First-principles data

Calculations on a (061) slab of Mn4Si2Tb (Cmmm, No. 65) with r²SCAN yield a surface energy σ of 1.72 J/m^2.

Calculations on a (210) slab of GePRu2 (P2_1/c, No. 14) with r²SCAN yield an E_vac − E_F of 4.75 eV.